At the hybrid DFT (HSE06) level, triclinic CuMnO2 (P-1, No. 2) (+2% strain along the [100] axis, no transverse cell relaxation) shows a calculated electronic band gap of 1.99 eV. At the PBEsol+SOC level, trigonal LaTiAl2O6 (P-3m1, No. 164) shows a net magnetization of 0.10 Bohr magnetons per atom. According to LAK, rhombohedral As2SSe2 (R-3m, No. 166) (+2.4% [11-20] uniaxial strain) has an effective mass of electrons of 0.19 m_0. At the DFT (r2SCAN) level, monoclinic Pb3ZrTi2O9 (Cm, No. 8) (remark: doubtful) shows an effective mass of electrons of 0.95 m_0. At the DFT-PBEsol level, trigonal ordered MgS0.5Se0.5 (P3m1, No. 156) shows a hole effective mass (harmonic mean over directions) of 0.642 m_0, a Hill shear modulus of 16.08 GPa, a Young's modulus (Voigt–Reuss–Hill average) of 43.78 GPa, a C11 of 76.63 GPa and a C12 of 45.05 GPa. At the rVV10 level, MnOBr (Pmmn) shows a net magnetization of 1.33 Bohr magnetons per atom. According to DFT (r2SCAN), monoclinic Cs4ZnCdSb2H2 (Pm, No. 6) (+0.5% [001] uniaxial strain) has an energy difference ΔE with respect to the unstrained lattice of 0.027 meV atom⁻¹ and an applied uniaxial stress (σ > 0 for tension) of 0.066 GPa. At the DFT-PBEsol level, tetragonal HfCr4Ga3 (P4/mmm, No. 123) shows a DOS within ~0.2 eV of E_F of 0.718 states/eV per atom, a spin polarization around the Fermi energy of -16.62 %, a Hill shear modulus of 69.26 GPa, a Young's modulus (Voigt–Reuss–Hill average) of 177.2 GPa, a C11 of 196.4 GPa and a C12 of 126.7 GPa.